Computed values

Fe8N (I4/mmm), (101) surface, 12.4 Å film
functional: PBEsol
mean distance to the nearest neighbour: 1.996 Å
distance between the film's outermost nuclei: 10.82 Å
shortest distance between two atoms: 1.801 Å

cubic MgPtCuIn (F-43m), (110) facet, d$_{slab}$ = 6.7 Å
functional: r2SCAN
mean distance to the nearest neighbour: 2.664 Å
distance between the film's outermost nuclei: 4.975 Å
shortest distance between two atoms: 2.573 Å